Within r²SCAN, an O atom (neighbours Ga at 1.94 Å (which has 4 O), Ga at 2.00 Å (4 O), In at 2.16 Å (6 O), In at 2.52 Å (6 O); 1.98 Å from the defect) at an O vacancy (charge 0; the missing O was bonded to 1 In and 2 Ga; nearest metals In at 1.6 Å, Ga at 1.8 Å, Ga at 2.1 Å, In at 2.9 Å and In at 3.6 Å) in amorphous indium gallium zinc oxide with an atomic ratio of In:Ga:Zn = 2:3:1 (remark: not checked against measurements; a learned potential made the glass; with the core hole its sign may differ) is found to have an initial-state O 1s binding-energy shift (relative to its element's mean in the defect-free film) of 0.56 eV and an initial-state O 1s binding-energy shift (relative to the same atom without the defect) of 0.71 eV.

Within r²SCAN, an O atom (neighbours Ga at 1.86 Å (which has 4 O), Ga at 1.87 Å (4 O), Ga at 1.91 Å (4 O)) in amorphous Ga-Zn-O with Ga:Zn = 2:1 (melt-quench model no. 7, without defects) (remark: not checked against measurements; a learned potential made the glass) is found to have an initial-state O 1s binding-energy shift (relative to its element's mean in the defect-free film) of 0.36 eV.